First-principles data

PBEsol ΔSCF on r2SCAN geometries run on baddeleyite-type hafnium oxide, Os_Hf defect, charge -2, atom: Hf with 7 O at 1.96 to 2.27 Å, 3.9 Å from the defect (remark: such values missed their lab check, which had only other elements; the frozen core may make Hf's shifts 10 to 20% too large) finished: change in hafnium 4f binding energy from its perfect-crystal value = -0.89 eV
PBEsol run on zinc blende boron nitride, interstitial palladium diffusion, path: the lowest for long-range travel, charge 0 (remark: not checked against measurements) finished: lowest eigenvalue of the saddle-point elastic dipole tensor relative to the orientation-averaged ground state (positive for lattice expansion) = -9.7 eV, middle eigenvalue of ΔP = P_saddle − ⟨P_ground state⟩, with ⟨ ⟩ the average over orientations (positive for lattice expansion) = -1.0 eV, max. principal value of the migration dipole tensor, transition state minus orientational average of the ground state (> 0 for expansion) = 8.9 eV